Calculated properties

- Sb_1 on Mg(0001): r2SCAN+rVV10 d_min(adatom–Mg) at the lowest-energy adsorption site 2.75 Å, height above the topmost atom of the clean surface at the most stable adsorption site 1.90 Å, abs(μ_spin) on the adatom (Hirshfeld, lowest site) 0.00 μ_B